First-principles data

Formula; Method; Remark; Adsorption energy (negative if bound) [eV]; Formation energy (against CH4(g) and H2(g)) [eV]
C6H6 adsorbed on Rh(100); rev-vdW-DF2; this method missed its lab check; -2.91; 3.45